{"formula": "orthorhombic tantalum disilicide", "sg": "Fddd, no. 70", "xc": "HISS", "remark": "without LO-TO splitting", "ω_max(Γ) [1/cm]": 468}
{"formula": "monoclinic ordered LiSn0.5Ge0.5Se1.5S0.5", "sg": "Cm, no. 8", "xc": "DFT (r2SCAN)", "unit cell dimension a [Å]": 8.503, "b lattice parameter [Å]": 9.619, "cell length c [Å]": 6.095, "D_calc [g/cm3]": 4.068, "avg. NN distance r_NN [Å]": 2.403, "interaxial angle β in the conventional cell [°]": 129.1}
{"formula": "orthorhombic GaB2P3", "sg": "Imm2, no. 44", "xc": "rVV10", "heat of formation [eV/atom]": -0.27}
{"formula": "trigonal ordered Ga2.5Al0.5NP2", "sg": "P3m1, no. 156", "case": "with the lattice vectors of Ga5AlN2As4", "xc": "DFT (PBEsol)", "lowest zone-center optical phonon frequency (negative if imaginary) [1/cm]": 50.37}
{"formula": "monoclinic VAg2PO6", "sg": "C2/m, no. 12", "case": "biaxial ε_∥ = -2%, (010) plane", "xc": "AM05", "calculated E_g (direct) [eV]": 1.732}
{"formula": "hexagonal Ni2GeSb", "sg": "P-6m2, no. 187", "xc": "DFT (PBEsol)", "average Fermi velocity [10⁵ m/s]": 6.299, "directionally averaged bare plasma frequency [eV]": 6.441, "in-plane Drude plasma frequency [eV]": 6.819, "Drude plasma frequency for light polarized along c [eV]": 5.610, "directionally averaged resistivity–mean free path product [10⁻¹⁶ Ω m²]": 8.647, "product of resistivity and electron mean free path in the ab plane [10⁻¹⁶ Ω m²]": 7.637}
{"formula": "trigonal ordered Mg0.75Hg0.25O", "sg": "P3m1, no. 156", "xc": "DFT (PBEsol)", "remark": "doubtful: the gap is so narrow that the bands may be inverted", "m_e* [mₑ]": 0.19}
{"formula": "tetragonal ordered Ge0.125Si0.875", "sg": "I-42m, no. 121", "case": "biaxial ε_∥ = +1%, (001) plane", "xc": "revTPSS", "calculated E_g (direct) [eV]": 0.474}
{"formula": "Mg3Zn3S5Se", "sg": "P3m1", "xc": "PBE0", "calculated E_g (direct) [eV]": 3.643}
{"formula": "triclinic AgYNa2I2Br4", "sg": "P1, no. 1", "xc": "MACE-MPA-0 (machine-learned potential)", "heat of formation [eV/atom]": -1.50}
{"formula": "orthorhombic V5Ge", "sg": "Cmmm, no. 65", "case": "at 10 GPa", "xc": "r²SCAN+D3(BJ)-ATM", "mean density of states in a window of roughly ±0.2 eV centred on E_F [states/eV per atom]": 0.782}
{"formula": "trigonal Al2BPAs2", "sg": "P3m1, no. 156", "xc": "MACE-MPA-0 (machine-learned potential)", "remark": "without LO-TO splitting", "ω_max(Γ) [1/cm]": 515}
{"formula": "monoclinic GaB3As3Sb", "sg": "Cm, no. 8", "xc": "DFT (LDA)", "remark": "doubtful: it includes the strain energy of another functional's geometry", "heat of formation [eV/atom]": 0.22}
{"formula": "tetragonal SnCd4Sb", "sg": "P4/mmm, no. 123", "xc": "vdW-DF2", "mean density of states in a window of roughly ±0.2 eV centred on E_F [states/eV per atom]": 0.523}
{"formula": "RaGa2H6", "sg": "R3m", "xc": "RS-DDH+SOC", "calculated bandgap [eV]": 4.23}
{"formula": "hexagonal ZnSrSb", "sg": "P63/mmc, no. 194", "xc": "PET-OMAD-S (machine-learned potential)", "remark": "without LO-TO splitting", "ω_max(Γ) [1/cm]": 204}